Calculations on TaTi2Ge2Si4 (space group P2) with WC (remark: doubtful: it includes the strain energy of another functional's geometry) yield an energy relative to the composition-weighted average of Ta₃Ge₂Si₄ and Ti₃Ge₂Si₄ in their C222 forms of -20.06 meV/atom. Calculations on Ta₂TiGe₂Si₄ (space group C222, orthorhombic) with rSCAN (remark: doubtful: it includes the strain energy of another functional's geometry) yield an energy relative to the composition-weighted average of Ta₃Ge₂Si₄ and Ti₃Ge₂Si₄ in their C222 forms of -26.37 meV/atom.